a mean-field microkinetic model on optB88-vdW//rev-vdW-DF2 (worse than guessing on published processes) predicts that thermal ALD of rhodium on Rh(111) with [RhCl(CO)2]2 as the precursor and HCOOH as the co-reactant (doses: 10 Pa for 2 s then 100 Pa for 10 s, with 5 s purges) (remark: this model missed its lab check; the model has no sink for the precursor's carbon, so any that stays limits growth; self-limited growth) has a net Rh growth per cycle (200 °C) of 8.2 atoms/nm².